{"formula": "olivine-type CaYGaO4", "sg": "Pnma", "xc": "a fit to the RPA's screening (on r2SCAN's bands)", "range-separation parameter μ [Å⁻¹]": 1.39}
{"formula": "ScGaO3", "sg": "P63cm", "xc": "a fit to the RPA's screening (on r2SCAN's bands)", "range-separation parameter μ [Å⁻¹]": 1.46}
{"formula": "monoclinic CaY2Te4", "sg": "P2/m", "xc": "a fit to the RPA's screening (on r2SCAN's bands)", "range-separation parameter μ [Å⁻¹]": 1.17}
{"formula": "tetragonal Ga4GeSb2Te", "sg": "I-42m", "xc": "a fit to the RPA's screening (on r2SCAN's bands)", "range-separation parameter μ [Å⁻¹]": 1.15}
{"formula": "ScSbS3", "sg": "P21/m", "xc": "a fit to the RPA's screening (on r2SCAN's bands)", "range-separation parameter μ [Å⁻¹]": 1.25}
{"formula": "trigonal Sr5Nb4O15", "sg": "P-3m1", "xc": "a fit to the RPA's screening (on r2SCAN's bands)", "range-separation parameter μ [Å⁻¹]": 1.41}
{"formula": "Ga2GeTe", "sg": "I-42d", "xc": "a fit to the RPA's screening (on r2SCAN's bands)", "range-separation parameter μ [Å⁻¹]": 1.16}
{"formula": "orthorhombic TiGeO4", "sg": "Cmmm", "xc": "a fit to the RPA's screening (on r2SCAN's bands)", "range-separation parameter μ [Å⁻¹]": 1.47}
{"formula": "monoclinic Li4InSbO6", "sg": "C2", "xc": "a fit to the RPA's screening (on r2SCAN's bands)", "range-separation parameter μ [Å⁻¹]": 1.42}
{"formula": "monoclinic Mg2CdSe3", "sg": "Cc", "xc": "a fit to the RPA's screening (on r2SCAN's bands)", "range-separation parameter μ [Å⁻¹]": 1.15}
{"formula": "tetragonal Ag2BeSnS4", "sg": "I-42m", "xc": "a fit to the RPA's screening (on r2SCAN's bands)", "range-separation parameter μ [Å⁻¹]": 1.27}
{"formula": "cubic Cs2AgBiCl6", "xc": "a fit to the RPA's screening (on r2SCAN's bands)", "range-separation parameter μ [Å⁻¹]": 1.19}
{"formula": "monoclinic MgCd2Se3", "sg": "Cc", "xc": "a fit to the RPA's screening (on r2SCAN's bands)", "range-separation parameter μ [Å⁻¹]": 1.16}
{"formula": "tetragonal SiS2", "xc": "a fit to the RPA's screening (on r2SCAN's bands)", "range-separation parameter μ [Å⁻¹]": 1.25}
{"formula": "orthorhombic Ag2CdGeS4", "sg": "Pmn2_1", "xc": "a fit to the RPA's screening (on r2SCAN's bands)", "range-separation parameter μ [Å⁻¹]": 1.25}
{"formula": "cubic Ga8BiAs7", "sg": "F-43m", "xc": "a fit to the RPA's screening (on r2SCAN's bands)", "range-separation parameter μ [Å⁻¹]": 1.19}